Simulation summary

Formula; Symmetry; Case; Functional; Adsorption energy of N by RPBE [eV]
TiV2N; P4/nmm; (001) surface; RPBE; 1.30
Sr3Ni6As4P2; Immm; -; RPBE; 0.07
Fe4CoGe2; R-3m; (0001) surface; RPBE; 0.71
AlTi2Ge3(001) slab; Amm2, orthorhombic; -; RPBE; -0.02
Al4FeMn3(104) slab; P4/mmm, tetragonal; slab: large; RPBE; -0.47
B2 AgMg(110) slab; -; -; RPBE; 0.88
RuIr3; I4/mmm; (112) surface; RPBE; -0.18
CoNiAs2S2(001) slab; P21, monoclinic; -; RPBE; 1.49